DFT results

compound  space group  theory  remark  net magnetic moment μ [μB per atom]
hexagonal ZrC  #194  r2SCAN  -  0.00
monoclinic K3Al5Te8  #5  r2SCAN+rVV10  -  0.00
CaMg34B70  P6/m  r2SCAN  -  0.00
W2P  Pnma  r2SCAN  -  0.00
MnIn15Te7Se16I  Cm  r2SCAN+rVV10  the magnetic order is undecided  0.12
monoclinic Se4O7  #4  r2SCAN  -  0.00
trigonal Ag14BiIn7Ga6O28  #147  r2SCANh  -  0.00
trigonal Na2Hf2Ti2O9  #165  r2SCAN  -  0.00
cubic Sc6MgIn  #225  r2SCAN  the magnetic order is undecided  0.00
monoclinic Ag2Hg2SiS5  #5  r2SCAN  -  0.00
orthorhombic Y3Ni2Cu9  #71  r2SCAN  -  0.00
orthorhombic Ag13Cu10Te3I21  #25  r2SCAN+rVV10  -  0.00
hexagonal Mg5Ag  #187  r2SCAN  -  0.00
triclinic Hg10Zn6BeTcO18  #1  HSEsol  the magnetic order is undecided  0.08
rhombohedral Ti6Hg7N3  #166  r2SCAN  -  0.00
orthorhombic BaSrAl2Si2N6  #26  HSE06  -  0.00
trigonal KCuIr2O6  #162  r2SCAN  the magnetic order is undecided  0.40
rhombohedral Ga3GeSe3  #160  r2SCAN+rVV10  -  0.00
triclinic Tl2Ni3Fe3Te6  #1  r2SCAN  -  0.00
monoclinic MgZn3Al4B4O16  #6  r2SCAN  -  0.00
Ta2Ge3  I4/mmm  r2SCAN  -  0.00
tetragonal Mo3HSF23  #107  optB86b-vdW  -  0.00
triclinic Ba23Sr6BeO30  #1  PBE0  -  0.00
Ba2PN3  Cmcm  r2SCAN  -  0.00